Task: estimate the PET-MAD-S 1.6+D3(BJ) (machine-learned potential) result for Ge3N4 (germanium(IV) nitride) (I-43d, #220).
Answer: energy difference ΔE with respect to the P31c phase 51.11 meV per atom